According to DFT-r2SCAN, an O atom (bonded to 1 In and 2 Ga; to 1 In, 2 Ga and 1 Zn without the defect; 2.63 Å from the defect) at interstitial H (charge -1; as H on metal; nearest metals Zn at 1.6 Å, In at 1.8 Å, In at 3.4 Å, In at 3.4 Å and Zn at 3.4 Å) in melt-quenched amorphous InGaZnO4 (quench rate 3 K/ps) (remark: not checked against measurements; a learned potential made the glass; usually not the lowest form at this charge; includes a lasting rearrangement of the glass; without the cell's charged background, about 0.2 eV higher per unit of positive charge; with the core hole its sign may differ) has an initial-state contribution to the O 1s binding energy shift from the average over O atoms in the defect-free film of 0.00 eV and a ΔE_B(O 1s, initial state) with respect to the same site in the defect-free cell of -0.35 eV.